Simulation summary

[HSEsol] AlB2-type ZrB2, -2% [1-100] uniaxial strain: theoretical band gap = 0.00 eV
[HSE06] orthorhombic SnTi3, under an applied pressure of 12 GPa: theoretical band gap = 0.00 eV